DFT results

optB88-vdW+U gives Cu2RhCl6 [R-3] a magnetic moment per atom of 0.11 Bohr magnetons per atom. HSE06+D3 gives B2S2O9 [C2] (at 3 GPa) a longest S bond length in the first coordination shell of 1.500 Å and a ΔV/V of -7.641 %. LDA predicts that Ba2SH2 [I4/mmm] has an effective mass of electrons of 0.48 m₀. BEEF-vdW gives Pb2CdSnTe4 [Imma] (Imma order with 62% unlike pairs) (remark: doubtful: it includes the strain energy of another functional's geometry) an enthalpy of formation of -0.34 eV per atom. PBEsol predicts that PbCoS2 [P4/nmm] (spins alternating (100) planes) (remark: doubtful) has a magnetic moment per atom of 0.00 Bohr magnetons per atom. rSCAN predicts that MgPb3S4 [C2/m] (+2% biaxial strain in the (001) plane, other dimensions held) has a calculated energy band gap of 1.24 eV. MACE-MPA-0 (machine-learned potential) predicts that TiCuPt3Al [Amm2] has an enthalpy of formation of -0.74 eV per atom. HSE06+D3(BJ) predicts that ReF6 [R-3] (at 1 GPa) has a calculated energy band gap of 1.81 eV. HSE06 gives In2AgAu3Sn3 [P3m1] (+2.25% shear strain between [11-20] and [0001]) (remark: doubtful) a density of states within about 0.2 eV of the Fermi energy of 0.262 states/eV per atom. r2SCAN predicts that CrPd6Au2 [C2/m] (remark: not the ground state) has a magnetic moment per atom of 0.39 Bohr magnetons per atom. MACE-MPA-0 (machine-learned potential) predicts that Cr4CN [I-4m2] has an elastic constant C44 of 70.55 GPa, a Poisson's ratio from the Hill-averaged bulk and shear moduli of 0.313, a longitudinal sound speed in the polycrystalline material of 7.174 km/s, a S-wave velocity of the polycrystalline material of 3.743 km/s and a θ_D from elastic constants of 584.3 K. PET-OMat-S (machine-learned potential) predicts that CoPt6Sn [P4/mmm] has a lowest q = 0 optical phonon frequency ν_opt (minus sign if imaginary) of 61.99 1/cm.